cubic In₂O₃, magnesium at the indium position paired with magnesium at the indium position (Mg_In–Mg_In), charge -1, spin 1/2, on the In site with 6 O at a mean 2.18 Å and the In site with 6 O at a mean 2.19 Å, about C1 symmetry, nucleus: In with 6 O at 2.14 to 2.24 Å, 4.69 Å from the atom with the most spin by DD-PBE0 on HSE06 geometries (remark: this charge is never the stable one; the isotropic part lacks core polarization) → A_iso(¹¹⁵In) -36.3 MHz, anisotropic ¹¹⁵In hyperfine interaction constant b (A∥ = a + 2b) 2.30 MHz